[r2SCAN + SOC] barite-type CrBaO4, electrons (remark: The electrons are so heavy that they may hop rather than move in bands, which the calculation assumes): (PF/τ)_max (300 K) = 13 ×10¹⁰ W/(m K² s), (PF/τ)_max (600 K) = 14 ×10¹⁰ W/(m K² s), (PF/τ)_max (900 K) = 13 ×10¹⁰ W/(m K² s)
[r2SCAN+U] SrMnB2O6 (space group No. 148), evaluated at temperature T = 300 K: median MFP of heat-carrying phonons = 45 nm, median vg of heat-carrying phonons = 3.7 km/s, median relaxation time of heat-carrying phonons = 12 ps
[DFT-r2SCAN] GaCsH4 (space group No. 62): ωLO,max = 1857 cm^-1
[r2SCAN + SOC] SbSe2 (space group No. 12) (remark: The undoped crystal's own electrons and holes change the coefficient by 10 μV/K or more up to 10¹⁹ per cm³ at 900 K, and the second set's often at heavier doping and lower temperature too. Those values hang on the gap, and on giving electrons and holes the same relaxation time. r2SCAN usually makes a gap too narrow. HSE06 gives these bands a gap of 1.14 eV): undoped thermopower at 600 K with ∇T along the direction of best electrical conduction = -506 uV/K, undoped thermopower at 900 K with ∇T along the direction of best electrical conduction = -398 uV/K, intrinsic S at T = 600 K along the principal axis with the second-largest σ = 246 uV/K, intrinsic S at T = 900 K along the principal axis with the second-largest σ = 214 uV/K, intrinsic thermopower along the third most conductive direction at 600 K = 52 uV/K, intrinsic thermopower along the third most conductive direction at 900 K = 59 uV/K